Formula; Symmetry; Method; G-modulus [GPa]; Modulus of elasticity in tension [GPa]
ZrGeO3; R-3; r2SCAN+U+rVV10; 25; 63
zinc-blende Ge0.5Si0.5; F-43m, #216; r2SCAN meta-GGA; 64; 153
Hf6CN2; C2/m, #12; r2SCAN meta-GGA; 93; 238
Ni8Pd3As4; Fm-3m, #225; GGA-PBEsol; 68; 183
Cu4SbP10; R3m, #160; r2SCAN meta-GGA; 53; 131
Mn4Co8Ga3Si; R-3m, #166; r2SCAN meta-GGA; 111; 282
Sr4Hf3O10; I4/mmm, #139; r2SCAN meta-GGA; 91; 228
YSc2Sb; Cmcm, #63; r2SCAN+rVV10; 45; 111
FeCo4Ni8; I4/m, #87; r2SCAN meta-GGA; 106; 273
Chevrel-phase SmMo6S8; -; r2SCAN meta-GGA; 49; 125
Li5Ni2CoMn2O10; P1, #1; r2SCAN+U+rVV10; 88; 219
B20 RuSi; -; r2SCAN meta-GGA; 114; 291
ZrAuIn; P-62m, #189; r2SCAN+rVV10; 61; 160
La2Mg3Sn4; Cmce, #64; r2SCAN meta-GGA; 28; 72
Fe2B7; Pbam, #55; r2SCAN meta-GGA; 215; 508
K3Tl3Bi2; Cmcm; r2SCAN+rVV10; 7; 19